Computed values

Mn2Mo [C2/m] | r2SCAN (remark: doubtful) | calculated band gap: 0.00 eV
SnGe5Se5Te [P2/m], pressurized to 3 GPa | PBEsol | calculated band gap: 0.00 eV
CBr2OS [P21/c] | rVV10 | lowest optical phonon at the zone centre (negative if imaginary): 31.17 cm⁻¹
La3FeSn [P4mm] | PBEsol | volume: 27.5 Å³/atom
AgCuInGaSe4 [I-4] | r2SCAN | volume: 24.7 Å³/atom
BeZnSe2 [Cm], +0.8% uniaxial strain along [010] | PET-OMat-S (machine-learned potential) | volume: 20.4 Å³/atom
CaNbVO6 [Cm], +4.5% shear strain between [010] and [100] | PBEsol | median energy of the optical transitions: 6.106 eV | energy relative to the unstrained cell: 4.020 meV/atom | shear stress: 2.241 GPa
NbHfPt2Te8 [C2/m] | rVV10 | volume: 28.6 Å³/atom
Mn2FePtNi2 [P3m1] | PBEsol | energy of formation: 0.02 eV/atom
CrHfF6 [I4/mmm], spins alternating (001) planes | SCAN+rVV10 (remark: doubtful: it includes the strain energy of another functional's geometry) | energy relative to the ferromagnetic start: -2.05 meV per Cr atom
Mg2NiGaO6 [R3], +1% biaxial strain in the (0001) plane | PBEsol | density of states within about 0.2 eV of the Fermi level: 0.577 states/eV per atom | spin polarisation near the Fermi level: -67.36 % | largest spin moment on one atom: 0.225 μB | energy relative to the unstrained cell: 1.612 meV/atom | mean in-plane stress, positive in tension: 3.072 GPa
Hf2Ge [I4/mcm], +1.6% biaxial strain in the (110) plane, other dimensions held | HSE06 (remark: doubtful) | density of states within about 0.2 eV of the Fermi level: 0.358 states/eV per atom
La5Ag4Cd [P4/mmm], +2% (001) biaxial strain | HSE06 | calculated band gap: 0.00 eV
FeV2Si2 [P4/mbm] | r2SCAN | net moment: 0.56 μB/atom
ZrTi2Pt2NiGe3 [P1], P1 order with 50% unlike pairs | PBEsol | volume: 17.1 Å³/atom
Sr4CaO5 [I4/m] | PBEsol+D3 | elastic constant C33: 224.0 GPa | elastic constant C44: 60.66 GPa | Poisson's ratio (Hill average): 0.231 | longitudinal speed of sound in a polycrystal: 6.399 km/s | transverse speed of sound in a polycrystal: 3.786 km/s | elastic Debye temperature: 496.6 K
Hf5C4N [Immm] | HSE06 | energy of formation: -1.27 eV/atom
MgY2Pd3 [P4/mmm] | r2SCAN | density: 7.349 g/cm³ | mean distance to the nearest neighbour: 2.917 Å
TaMoCo5Ni [P4/mmm] | LDA | net moment: 0.00 μB/atom
ZrTiVSe6 [Cm] | HSE06+D3(BJ) | volume: 21.7 Å³/atom
FeIn2 [Fddd], same cell size and shape as OsIn2 | PBEsol | mean distance to the nearest neighbour: 2.772 Å | mean distance from the Fe site to its 10 nearest neighbours: 2.883 Å
Ba2Cu2PBiO [Cm] | r2SCAN | density: 6.365 g/cm³ | mean distance to the nearest neighbour: 2.337 Å | lattice constant a: 13.38 Å | lattice constant b: 3.984 Å | lattice constant c: 7.539 Å | β of the conventional cell: 121.4 °
GaAlSb2 [P63mc] | HSE06+D3(BJ) | calculated band gap: 0.00 eV
Mn7Sn [Fm-3m] | r2SCAN | density of states within about 0.2 eV of the Fermi level: 0.946 states/eV per atom | spin polarisation near the Fermi level: -67.61 % | largest spin moment on one atom: 3.876 μB
Fe12NiPd3 [Pm-3m] | PBEsol+DMFT | largest lasting moment of a d shell in the paramagnet: 2.509 μB | largest instantaneous moment of a d shell: 2.740 μB
Cr3Zn3O8 [R-3m], ↑↑↓ spin order | PBEsol | net moment: 0.18 μB/atom
Co4AgCu [Amm2] | HISS | net moment: 1.32 μB/atom
RhCo2Ni8 [C2/m], -0.8% (010) biaxial strain | r2SCAN | net moment: 0.94 μB/atom
Cd2LaRh [Cmcm], uniaxial [010] strain of +3% | PBEsol+DMFT | largest lasting moment of a d shell in the paramagnet: 0.031 μB | largest instantaneous moment of a d shell: 1.087 μB | mass enhancement of the quasiparticles: 1.036
Ga3AlSe3S [P3m1], pressurized to 4.5 GPa | r²SCAN+D3(BJ) | calculated band gap: 1.05 eV
HfZrPt2AlBi [I-4], uniaxial [001] strain of -1% | mBJ | calculated band gap: 0.97 eV
LiH3NI [P21] | r²SCAN+D3(BJ) | volume: 15.6 Å³/atom